DFT results

Y₂Rh₅SnSi₂ (No. 127) | r2SCAN meta-GGA | shear modulus of elasticity 65.6 GPa | modulus of elasticity in tension 173 GPa | Poisson's ratio (μ) 0.32 | mass per unit volume 8.64 g/cm³ | bulk modulus under hydrostatic loading 160 GPa | universal elastic anisotropy (AU) 0.04
MgPt₂Zn₂ (No. 12) | r2SCAN meta-GGA | 5d-projected electron count per Pt site in the occupied bands 9.4 | Pt 5d-band center vs. EF (occupied states) -3.32 eV | 3d-projected electron count per Zn site in the occupied bands 10 | Zn 3d-band center vs. EF (occupied states) -7.50 eV
KIn(SeO₃)₂ (No. 62) | HSE06 hybrid DFT | theoretical energy band gap 4.8 eV
ThFe₄Sb₁₂ (No. 204) | r2SCAN meta-GGA | magnetic moment per atom 0.0 μB/atom
LaY₂Ni₄In₂ (No. 12) | r2SCAN meta-GGA | enthalpy of formation -0.4 eV per atom
Sr₂LaGe₆ (No. 191) | r2SCAN meta-GGA | nearest-neighbour Ge–Ge distance 2.54 Å | La–Ge nearest-neighbor distance 3.36 Å | Sr–Ge nearest-neighbor distance 3.39 Å
Zr3Br2Cl4 (P3m1) | r2SCAN with spin–orbit coupling | hole-band spin splitting 61 meV | spin-orbit-induced spin splitting in the conduction band 0.00 meV
C₁₂H₁₀Cl₂Cu₂N₂ (No. 14) | r2SCAN+rVV10 | electron effective mass along b 5.7 m₀ | me* at 9° from [101̄] 11 m₀ | effective electron mass at 27° to the a* axis 13 m₀
CrAu₆Al₂ (No. 69) | r2SCAN meta-GGA | d ln M/d ln V 0.47 | bulk modulus under hydrostatic loading 140 GPa
SrRhPtSn₂ (No. 129) | r2SCAN meta-GGA | unscreened Drude plasma energy 3.89 eV | lowest bare plasma energy over all polarisations 2.96 eV | energy of the lowest plasmon mode 12.45 eV | Q_LSP (−ε′/ε″) at 633 nm 0.70 | solar absorptance of an opaque sample 38 % | visible light transmission (VLT) through a 10 nm film 35 %
Mg₂CrN₃ (No. 36) | r2SCAN shifted to the HSE06 gap | n(0) 2.55 | electronic contribution to the dielectric constant 6.52 | refractive index at a wavelength of 589 nm 2.82 | long-wavelength refractive-index anisotropy 0.206 | optical birefringence at 589 nm 0.597 | energy at which direct absorption first reaches 1 per micrometre 1.77 eV
CsRbSe₃ (No. 36) | r2SCAN+rVV10 | ΔE_hull 0.0 meV/atom | atomisation energy per atom 2.94 eV per atom | mass per unit volume 4.33 g/cm³
Mg₄In₃ (No. 139) | r2SCAN meta-GGA | absorption cross section per particle volume (C_abs/V) for a small sphere immersed in water, 400 to 700 nm 5.1 μm²/μm³ | absorption cross section per particle volume (C_abs/V) for a small sphere immersed in water, 700 to 1350 nm 1.5 μm²/μm³
K₂Tl₂CdF₆ (No. 12) | r2SCAN shifted to the HSE06 gap | energy at which direct absorption first reaches 1 per micrometre 5.05 eV | theoretical energy difference ΔE (absorption onset minus band gap) 0.35 eV | energy at which direct absorption first reaches 10 per micrometre 5.20 eV | direct-transition absorption coefficient α(589 nm) 0.00 per μm | η_max of an ideal 0.5 μm thick solar cell (direct transitions only) 0.0 %
Zr₄FeCu₃ (No. 123) | r2SCAN meta-GGA | bulk modulus K 123 GPa
C11H13CuNO6 (P21) | r2SCAN+rVV10 shifted to the HSE06 gap | n (λ = 589 nm, E at 34° to a) 1.64 | refractive index nb at 589 nm 1.64 | RI at 589 nm (37° from the c axis) 1.75